compound	space group	case	functional	remark	result
bixbyite indium oxide	-	Ta-on-In substitution, charge +2, on the In site with 6 O at 2.13 to 2.23 Å, atom: In with 6 O at 2.15 to 2.31 Å, 3.4 Å from the defect	r2SCAN	-	Bader charge of In (ground state) 1.94 e; change in the Bader charge of In (from the perfect crystal) 0.00 e
zinc-blende indium phosphide	-	missing P atom paired with H in an interstitial position, in the q = 0 charge state	r2SCAN	the vacancy's electrons may be shared out unevenly	Bader charge of In (mean over 2 atoms 2.2 Å from the defect's centre) 0.83 e; Bader charge of In (mean over 2 atoms 2.7 Å from the defect's centre) 0.58 e; Bader charge of P (mean over 4 atoms 3.8 Å from the defect's centre) -0.81 e; Bader charge of P (mean over 2 atoms 3.9 Å from the defect's centre) -0.81 e; Bader charge of P (mean over 2 atoms 4.0 Å from the defect's centre) -0.82 e; Bader charge of In (mean over 2 atoms 4.4 Å from the defect's centre) 0.82 e
InGaZnO4	P2/m	W on In's site next to a vacancy of In, Ga and Zn ordered in rows, charge 0, on the In site with 6 O at 2.15 to 2.21 Å and the In site with 6 O at 2.17 to 2.23 Å, atom: In with 6 O at 2.06 to 2.43 Å, 3.3 Å from the defect	r2SCAN	-	Bader charge of In (ground state) 1.94 e; change in the Bader charge of In (from the perfect crystal) 0.00 e